Calculated properties

ordered Zn$_{0.25}$Cd$_{0.75}$S in P-43m, No. 215 by r2SCAN (remark: doubtful: it includes the strain energy of another functional's geometry) → energy of mixing from CdS and ZnS in the F-43m structure 11.52 meV/atom